Calculated properties

| crystal | symmetry | case | theory | remark | result |
|---|---|---|---|---|---|
| ZnSe | - | Si substituting for Zn (Si_Zn) | DD-RSH-CAM | a further charge may be stable | most positive thermodynamically stable charge state 2 e; lowest value of q among the stable charge states 0.00 e |
| wurtzite CdS | P63mc | Ti on Cd's site | DD-RSH-CAM | this method missed its lab check | most positive thermodynamically stable charge state 2 e; lowest value of q among the stable charge states 0.00 e |
| MgO | - | Sn substituting for Mg (Sn_Mg) | HSE | a further charge may be stable | most positive thermodynamically stable charge state 2 e; lowest value of q among the stable charge states 0.00 e |
| GeSi3 | P-4m2 | interstitial Ta, an ordered alloy | DD-RSH-CAM | a lower state may be missing; a charge may not be stable; this method missed its lab check | most positive thermodynamically stable charge state 2 e |